Computed values

hybrid DFT (HSE06) predicts that a defect pair of a nitrogen vacancy and titanium at the silicon position in beta-silicon nitride (in its lowest form at each charge) (remark: not checked against measurements) has a change in defect formation energy at -1.5% volumetric strain under hydrostatic deformation, charge state -1, Fermi level at the VBM of 70 meV, a change in defect formation energy at +1.5% volumetric strain under hydrostatic deformation, charge state -1, Fermi level at the VBM of -82 meV, a ΔE_form (-2% biaxial strain, (001) plane, q = -1, EF at VBM) of 43 meV, a ΔE_form (+2% biaxial strain, (001) plane, q = -1, EF at VBM) of -214 meV, a change in defect formation energy at -1% strain under uniaxial stress along [100] for charge state -1, most favorable orientation, Fermi level at the VBM of -30 meV and a change in defect formation energy at +1% strain under uniaxial stress along [100] for charge state -1, most favorable orientation, Fermi level at the VBM of -105 meV.